Simulation summary

Ba2 Bi2 K1 O7 [I4mm] / r2SCAN / average Bader volume of K 19.4 Å³ / average Bader volume of Ba 24.4 Å³ / average Bader volume of Bi 13.3 Å³ / average Bader volume of O 15.4 Å³
ZnGaAlTe2Se2 [P1] / r2SCAN+rVV10 / average Bader volume of Zn 15.8 Å³ / average Bader volume of Ga 16.2 Å³ / average Bader volume of Al 7.3 Å³ / average Bader volume of Te 40.6 Å³ / average Bader volume of Se 34.2 Å³
S2 Se2 V5 [C2/m] / r2SCAN / average Bader volume of V 11.3 Å³ / average Bader volume of Se 25.6 Å³ / average Bader volume of S 21.9 Å³
In2 Mg1 Sc1 [Cmcm] / r2SCAN / average Bader volume of Sc 13.7 Å³ / average Bader volume of Mg 7.5 Å³ / average Bader volume of In 33.4 Å³